Simulation summary

crystal & space group & system & theory & remark & result \\
\hline
OH,H-passivated AlN(10$\bar{1}$0) (1 OH per outermost Al, 1 H per outermost N) & - & recoil ejection of Al from the surface, kick along the outward normal to the Al atom, which has 4 Al-N bonds to the surface and lies 3.09 Å below the highest atom, 0.93 nm² cell at 0 K, one trajectory after a recoil of 24.74 eV & r2SCAN molecular dynamics & - & increase in potential energy at t = 4.11 fs 2.09 eV; increase in potential energy at t = 8.5 fs 4.30 eV; increase in potential energy at t = 12.38 fs 5.00 eV; increase in potential energy at t = 17.34 fs 6.58 eV; increase in potential energy at t = 22.76 fs 9.22 eV; increase in potential energy at t = 27.68 fs 11.15 eV \\
aqueous Zr(OH)$_{3}$-OZr(OH)$_{3}$ + F⁻ reaction (Zr–O cleavage, ZrO$_{2}$ cluster model) & - & 1 further explicit water, etchant at 1 mol/L, a path on which the metal first binds the new group & ωB97M-V/C-PCM//B3LYP-D4 & this method missed its lab check; includes the metal's uptake of water; the metal may hold too few waters; with so few waters the separated reactants lie too high, so the etchant seems too reactive; forms with a further bridge, which can be much lower, were left out & Gibbs free energy of the product complex relative to the separated reactants at 25 °C -60.3 kJ mol⁻¹ \\
gas-phase dissociative ionization e⁻ + Zr(NMe2)4 → Zr(NMe2)3 + NMe2⁺ (rearranged) + 2 e⁻ & - & - & B2GP-PLYP-D3(BJ)//ωB97X-D3(BJ) & not checked against measurements & reaction threshold energy from thermochemistry at 0 K 9.61 eV \\
amorphous mixed oxide of indium, gallium and zinc in the atomic proportions 3:2:1 & - & Ga atom (bonded to 4 O at 1.82 to 1.83 Å), defect-free, quenched sample 8 & DFT-r2SCAN & such values missed their lab check; a learned potential made the glass & NQCC C_Q for Ga-71 10.0 MHz; asymmetry η$_{Q}$ of the quadrupole coupling tensor 0.09 \\
freestanding (101)-oriented tetragonal HfO$_{2}$ (P42/nmc) thin film with a thickness of 6 cation layers & - & indexed on a 3.6 × 3.6 × 5.2 Å cell, with 2 H2O taken up on each face per 45 Å² cell & LDA on r2SCAN+rVV10 geometries & not checked against measurements; it may have no barrier to the lower form; only metastable & ΔE vs. bulk m-phase (P21/c) and free H$_{2}$O at 0 K 146.5 meV per cation \\
α-quartz silicon dioxide & No. 154 & interstitial sodium adjacent to aluminum on the silicon site ($\mathrm{Na_{i}}$–$\mathrm{Al_{Si}}$), charge +1, spin 1/2, about C1 symmetry, nucleus: Na with 6 O at 2.18 to 2.55 Å, part of the defect, 3.45 Å from the atom with the most spin & DFT-HSE06 & HSE06, which gave the structure, may spread the hole too far & ²³Na quadrupolar coupling constant C$_{Q}$ -5.46 MHz; asymmetry of the EFG tensor 0.56; Voronoi spin population of the atom 0.000 electrons \\
slab model of the monoclinic Hf$_{0.5}$Zr$_{0.5}$O$_{2}$ (001) surface (P21/c, free-standing, 6 cation layers) & - & Hf and Zr in alternate planes, 2×1 cell, bare, doped with 2 Ga for Hf and 1 O vacancy per 53 Å² cell, dopants in the outermost cation layer at the face with the lower vacuum level before doping & one-shot HSE06 on r2SCAN+rVV10 orbitals and geometries & the same calculation in r2SCAN+rVV10 missed its lab check; the doped film is only metastable with the dopants in the middle & E(Ga at site) − E(Ga at mid-film), negative if favorable -1.024 eV per Ga \\
the reaction Hf(NH2)CpCl2* → Hf(HCl)Cp(NH)Cl* on Hf/N-terminated HfN(100) & - & - & r2SCAN+rVV10//rev-vdW-DF2 & the same calculation in rev-vdW-DF2 missed its lab check; probably too high; no saddle, and the path may rise further & activation energy along the proposed path, from the adsorbed reactant 2.85 eV \\
amorphous In-Zn oxide (In:Zn = 5:1) & - & O atom (bonded to 4 In; 2.66 Å from the defect) at an O vacancy (charge +2; the missing O was bonded to 4 In; nearest metals In at 2.4 Å, In at 2.4 Å, In at 2.5 Å, In at 2.6 Å and Zn at 3.7 Å) & LAK on r2SCAN geometries & such values missed their lab check; a learned potential made the glass & ¹⁷O NMR quadrupolar coupling parameter C_Q 2.07 MHz \\
beta-silicon nitride & - & titanium on the silicon site adjacent to carbon on the silicon site (TiSi–CSi), charge +1, spin 1/2, about C1 symmetry, nucleus: Si with 4 N at 1.72 to 1.73 Å, 1.72 Å from the atom with the most spin, the higher in isotropic coupling's size of 2 such & PBEsol on HSE06 geometries & - & Voronoi spin population of the atom 0.009 electrons \\
isolated Pt adatom on an unsupported 1T-ZrSe$_{2}$ monolayer & - & - & rev-vdW-DF2 & - & equilibrium charge state at midgap 0.00 e \\
non-crystalline Al$_{2}$O$_{3}$ on (001)-oriented In$_{2}$O$_{3}$ in the bixbyite structure & - & O vacancy with 2 N in place of 2 O beside it (charge +4; 0.9 Å into the amorphous Al2O3 from the interface; nearest its centre are N at 0.9 Å, N at 1.1 Å and In at 2.3 Å) in a stack & PBEsol on HSE06 geometries & atoms' shifts narrowly missed their lab check; one small model of the interface; includes a wider rearrangement of the stack; atoms move off their sites & defect-induced O 1s BE shift in the initial-state approximation (one atom, 4.1 Å from the defect center) 1.02 eV; defect-induced O 1s BE shift in the initial-state approximation (one atom, 4.5 Å from the defect center) 0.91 eV \\
amorphous mixed oxide of indium, gallium and zinc in the atomic proportions 3:1:1 & - & O atom (bonded to 1 In, 1 Ga and 1 Zn; 2.73 Å from the defect) at an O vacancy (charge +2; the missing O was bonded to 2 In and 2 Zn; nearest metals Zn at 2.1 Å, In at 2.2 Å, In at 2.4 Å, Zn at 3.1 Å and In at 3.8 Å) & HSE06 on r2SCAN geometries & such values missed their lab check; a learned potential made the glass; the sign means little, as η is near 1 & ¹⁷O NMR quadrupolar coupling parameter C_Q -2.84 MHz \\
extra Ir atom in H-free amorphous silicon oxycarbide with 9% C & - & mean over cells' lowest sites & r2SCAN+rVV10 on r2SCAN geometries & not checked against measurements; the glass is a bond-switching model & (2+/3+) defect level above the top of the valence band 0.08 eV; (1+/2+) defect level above the top of the valence band 0.54 eV; (0/1+) defect level above the top of the valence band 2.56 eV; acceptor ionization energy (1-/0) 2.82 eV \\
HfO$_{2}$ (polar orthorhombic Pca2₁) doped with Be on 3.12% of the cation sublattice and charge-balanced by vacancies on 1.56% of O sites & - & clamped to the polar phase's (001) plane at 0% biaxial strain, in its own lowest orientation, one quasi-random Hf31BeO63 cell & DFT (LDA) & not checked against measurements & energy relative to the polar orthorhombic Pca2_1 film -0.1 meV per formula unit \\
gallium(III) nitride & - & interstitial beryllium adjacent to iron on the gallium site ($\mathrm{Be_{i}}$–$\mathrm{Fe_{Ga}}$), charge +1, spin 2, about Cs symmetry & r2SCAN on HSE06 geometries & - & N↑ − N↓ summed over all Be atoms -0.01 electrons; N↑ − N↓ summed over all Fe atoms 3.48 electrons; N↑ − N↓ summed over all Ga atoms 0.09 electrons; N↑ − N↓ summed over all N atoms 0.44 electrons \\